Computed values

SevenNet-l3i5 (machine-learned potential) gives fcc Cu (at 9 GPa) an enthalpy relative to hcp of 0.230 meV/atom.